{"compound": "ScAlN2", "space_group": "P2/m, no. 10", "system": "aluminum-site silicon (site 1 of 3), substitution level 1/8", "method": "DFT-LDA", "theoretical widest gap near the Fermi level [eV]": 0.889, "theoretical gap between filled and empty levels [eV]": 0.000}
{"compound": "BeZn2STe2", "space_group": "P63mc", "method": "HISS", "theoretical widest gap near the Fermi level [eV]": 1.861, "theoretical gap between filled and empty levels [eV]": 1.861}